First-principles data

We ran r2SCAN+SOC on Cd₃Mg₄S₆Se (R3m) (remark: doubtful: it includes the strain energy of another functional's geometry) and found that its ΔHf is -1.3 eV/atom.